Calculated properties

crystal & symmetry & case & method & remark & result \\
\hline
germanium (Ge) & No. 227 & Lomer edge dislocation with an O interstitial, Burgers vector 1/2⟨110⟩, line along ⟨110⟩, glide plane (001), core structure: 5/7 ring, one defect per 16.1 Å of line & dielectric-dependent r2SCAN hybrid on r2SCAN geometries & the same calculation in r2SCAN missed its lab check in Si; an electronic state is unsure; the crystal between the cell's cores is strongly sheared & dislocation binding energy of the defect with charge 0, positive if attractive 1.28 eV \\
4H-silicon carbide & No. 186 & complex formed by Cl replacing C and interstitial F, C(h) site, total magnetization 0 μ_B (q = 0) and 1 μ_B (q = -1), metastable structure at q = 0 & r2SCAN meta-GGA & - & mass-weighted displacement ΔQ between charge states 0 and -1 1.51 amu^½ Å; peak atomic displacement for the 0/-1 charge-state pair 0.24 Å \\
reaction H2* → 2 H* on Al-terminated Al3Ti(110) precovered with 3.6 N(CH3)2 per nm² & - & lateral cell area: 1.4 nm² & harmonic transition-state theory on r2SCAN+rVV10//rev-vdW-DF2 & the same calculation in rev-vdW-DF2 missed its lab check on clean surfaces' barriers; DFT didn't follow the whole path & log10(k$_f$/s⁻¹) at 200 °C 5.5; log10(k$_f$/s⁻¹) at 300 °C 6.4; log10(k$_f$/s⁻¹) at 400 °C 7.0; log10 of the reverse reaction rate per site in s⁻¹ at unit coverages and 300 °C 2.4; log10 of the reactive sticking coefficient at 300 °C, neglecting site blocking by the layer -5.6 \\
CF$_2$O adsorbate on Pt(111) & - & - & r2SCAN+rVV10//rev-vdW-DF2 & the same calculation in rev-vdW-DF2 missed its lab check & E$_{ad}$ (negative = bound) -0.31 eV; E$_{form}$ using H$_2$O, CH$_4$, HF and H$_2$ gases as references 2.69 eV \\
gaseous Ta(NMe2)3 & - & name: tris(dimethylamido)tantalum & binary-encounter-Bethe (BEB) theory on G0W0 levels//ωB97X-D3(BJ) & not checked against measurements & σ$_{max}$ (total electron-impact ionization) 34.1 Å²; incident electron energy at maximum ionization cross section 68 eV \\
titanium tantalum nitride TiTaN$_2$ & No. 141 & Sb replacing Ta, alloy with an ordered atomic arrangement & r2SCAN meta-GGA & - & net Bader charge of antimony 2.20 e; atomic magnetic moment of antimony 0 Bohr magnetons; V$_{rel}$ 6.6 Å3; closest Sb-N contact 2.15 Å \\
TaCl$_5$ adsorbed on Al-terminated Al$_3$Ta(110) precovered with 7.2 Cl per nm² & - & lateral cell area: 1.4 nm² & rev-vdW-DF2 & this method missed its lab check on clean surfaces; the surface itself rearranges; the layer rearranges into a lower form than its reference; may include a further rebuilding of the surface; it binds differently on the clean surface & change in adsorption energy relative to the clean surface (positive = weaker binding) 1.62 eV \\
w-aluminum nitride & - & Ir replacing Al, charge -2, spin 1, about C3v symmetry, nucleus: Ir with 4 N at 2.03 to 2.25 Å, part of the defect and with the most spin & HSE06 hybrid DFT & - & site spin magnetisation (Voronoi-cell integration) 1.333 electrons; s-projected spin magnetization within the atom's PAW sphere 0.090 electrons; atomic p spin population ρ$_p$ (PAW sphere) 0.025 electrons; d-orbital spin population in the atom's PAW sphere 1.139 electrons; f-projected spin magnetization within the atom's PAW sphere 0.001 electrons \\
Y at an Ti site in a-TiB$_2$ & - & average over sites & RPBE on r2SCAN geometries & not checked against measurements; a learned potential made the glass; sites were chosen for an easy hop of the host's atom & E$_b$(solute–V_Ti), neighbouring pair, positive for attraction 0.57 eV; E$_a$(vacancy hop) − E$_a$(Ti self-hop), from barrier difference minus vacancy binding -1.25 eV \\
La- and Cl-doped o-Hf$_{0.5}$Zr$_{0.5}$O$_2$ (Pca2₁), La on 6.25% of cation sites and Cl on 3.12% of anion sites & - & fully relaxed, single Hf$_{15}$Zr$_{15}$La$_2$O$_{62}$Cl$_2$ SQS & r2SCAN+rVV10 & not checked against measurements & calculated E$_g$ (counting any defect levels) 4.26 eV \\
clean InAs(110) & - & reaction H2Se(g) → SeH* + H* (dissociative adsorption; SeH goes to the In atom and H to the As atom) at two bonded surface atoms (bare In and bare As), 1.57 nm² cell & r2SCAN+rVV10 & - & Se-In bond length of the newly formed bond in the product 2.55 Å; H-As bond length of the newly formed bond in the product 1.51 Å \\
monoclinic hafnia & - & complex formed by S replacing O and Si replacing Hf, charge -1, spin 1/2, on the O site with 4 Hf at a mean 2.20 Å, about C1 symmetry, nucleus: O with 4 Hf at 2.13 to 2.34 Å, 5.01 Å from the atom with the most spin & r2SCAN on HSE06 geometries & this charge is never the stable one & C$_Q$(¹⁷O) -0.81 MHz; site spin magnetisation (Voronoi-cell integration) 0.017 electrons \\
gas-phase formation of InH$_3$ and BH$_2$Cl from InH$_2$Cl and BH$_3$ via ligand exchange & - & - & collision-limit rate theory on PBE0-D3(BJ)//ωB97X-D3(BJ) & not checked against measurements; no saddle was found, and the real rate may be far lower & log10 of the upper-bound bimolecular rate constant in cm³/(molecule·s) at 100 °C (high-pressure limit) -12.6; log10 of the upper-bound bimolecular rate constant in cm³/(molecule·s) at 200 °C (high-pressure limit) -11.9; log10 of the upper-bound bimolecular rate constant in cm³/(molecule·s) at 300 °C (high-pressure limit) -11.4; log10 of the upper-bound bimolecular rate constant in cm³/(molecule·s) at 400 °C (high-pressure limit) -11.1 \\
amorphous In-Ga-Zn oxide (In:Ga:Zn = 4:1:1) & - & In atom (bonded to 5 O at 2.06 to 2.52 Å), defect-free, quenched sample 6 & HSE06 on r2SCAN geometries & such values missed their lab check, which had only other elements; a learned potential made the glass & indium-115 quadrupolar coupling C_Q -214 MHz \\
aqueous oxidation of the Si-Si bond of SiH(NH2)2-SiH3 (a cluster model of silicon-rich nitride) by HO2⁻ & - & reactants plus 3 explicit H2O, etchant conc. 1 M, multistep oxidative route & ωB97M-V/C-PCM//B3LYP-D4 & this method missed its lab check; the change with temperature is unreliable; probably overstates the barrier, as another protonated group would leave first & lg(k/s⁻¹) per bond from Eyring theory at 80 °C and c(etchant) = 1 mol/L 7.1 \\
zinc-blende gallium arsenide & - & complex formed by an As-on-Ga antisite and Sn replacing Ga, charge +1, atom: Ga with 4 As at 2.44 to 2.47 Å, 4.0 Å from the defect & HSE06 ΔSCF on r2SCAN geometries & such values missed their lab check, which had only other elements; one k-point can split like atoms by about 0.3 eV & Ga 2p XPS chemical shift relative to the defect-free host 0.32 eV \\